DFT results

1. a 2-atom Sb cluster on bare β-Si3N4(0001), lowest form found, unreacted with the surface: DFT-PBEsol (remark: the same calculation in r2SCAN+rVV10 missed its lab check; the surface is metastable, as it has a lower form) energy released per atom when isolated adatoms aggregate into the cluster (positive if exothermic) 0.69 eV, adatom detachment energy (one atom, final state an isolated adatom) 1.38 eV, Eb/n relative to isolated gas-phase atoms (positive = bound) 4.00 eV
2. amorphous HfO2 on monolayer MoS2, O atom (bonded to 4 Hf at 2.02 to 2.70 Å; 2.3 Å from the defect's centre; 4.7 Å into the amorphous HfO2 from the interface) at an O vacancy (charge 0; 5.1 Å into the amorphous HfO2 from the interface) in a stack: r2SCAN ΔSCF on HSE06+D3(BJ) geometries (remark: atoms' shifts narrowly missed their lab check; one small model of the interface) core-level shift (CLS) of O 1s from its mean binding energy inside the pristine (defect-free) amorphous HfO2 0.34 eV
3. added carbon atom in amorphous W36Si14N50, in one cell, at the most stable site, with nearby atoms Si 1.88, W 2.07, W 2.16, W 2.16, W 2.26 Å away: DFT-r2SCAN (remark: a most stable site has a host atom moved to another place, and a lower one may have been missed; a learned potential made the glass) C Bader charge -1.78 e, estimated partial volume per C atom 3.1 Å³, largest displacement magnitude among host atoms (on N) 2.67 Å
4. SiO2(101) (α-cristobalite, 4.9 single silanols/nm²), band of the antisymmetric W-F stretch of F bonded to W (the lower in wavenumber of 2 such; one mode per cell) at the reacting site after the step O-SiMe3* + WF6 → O-WF5* + SiMe3F (earlier: SiMe3(NMe2) binds at O-H and loses NMe2 as HNMe2), 1.6 nm² cell: DFT-PBEsol (remark: not checked against measurements; the product may have lower forms) per-cell infrared absorption intensity for light polarized normal to the surface 5.1 km/mol
5. Ti5Si3 (P63/mcm), Fe migration by the vacancy mechanism, on Ti's site, paired with a vacancy of Ti: optB86b-vdW on r2SCAN geometries m_Fe, lowest-energy state 1.06 μ_B
6. HfC (Fm-3m), vacancy-mediated Zn diffusion, on Hf's site, paired with a vacancy of Hf: PBEsol on r2SCAN geometries (remark: not checked against measurements; activation energies built on it missed their lab check) 3D migration barrier 6.02 eV, maximum saddle-point energy of the dopant-moving jumps, with the lowest dopant–vacancy pair as zero 3.22 eV
7. bare rutile TiO2(110), ordered monolayer of C6H6O (R-OH → RO* + H*, R = phenyl, H* on a surface anion): rev-vdW-DF2 (remark: not checked against measurements; sensitive to the slab's thickness; a small difference, which magnifies errors; at one density or more, not every molecule is bonded to the surface; at one density or more, protons moved, so the layer isn't quite the equation's product) ΔE_rxn per additional molecule for a coverage change from 3.49 to 5.23 nm⁻² (exothermic if negative) -0.5 eV
8. gaseous Nb(iPr)Cl4, name: tetrachloro(isopropyl)niobium: B2GP-PLYP-D3(BJ)//ωB97X-D3(BJ) (remark: not checked against measurements) vertical ionisation energy (VIE) 9.69 eV, adiabatic ionization energy (AIE) 8.35 eV, vertical electron affinity (VEA) 2.22 eV, electron affinity (adiabatic) 2.59 eV, vertical detachment energy (VDE) of the anion 2.82 eV